Computed values

2H-MoS2, Sr incorporated on the Mo sublattice (SrMo) / HSE06 / nearest-neighbor Sr-S distance (charge state 0) 2.63 Å / distance of the Sr atom from the lattice site, charge 0 0.33 Å / nearest-neighbor Sr-S distance (charge state -1) 2.67 Å / distance of the Sr atom from the lattice site, charge -1 0.02 Å / nearest-neighbor Sr-S distance (charge state -2) 2.65 Å / distance of the Sr atom from the lattice site, charge -2 0.02 Å